B11 TiCu | r²SCAN | energy below which phonons contribute half of the electrical resistivity at 77 K 16 meV